{"compound": "ZnLaSi", "space_group": "P63/mmc, No. 194", "system": "indium atom occupying a silicon lattice site, substitution level 1/12", "method": "r2SCAN", "DOS near E_F (about ±0.4 eV) [states/eV per atom]": 0.588}
{"compound": "VNICl3", "system": "sulfur atom occupying a chlorine lattice site (site 3 of 3) in a sheet, doped with 16.7% sulfur", "method": "PBEsol+U", "remark": "doubtful", "net magnetic moment of the simulation cell (spin only) [Bohr magnetons]": 0.494, "maximum site-projected spin moment [Bohr magnetons]": 0.122}